Calculated properties

We ran PET-OMAD-S+D3(BJ) (machine-learned potential) on ZnSb2Te (R3m) and found that its elastic constant C44 is 25.02 GPa and its Poisson's ratio (Hill average) is 0.278.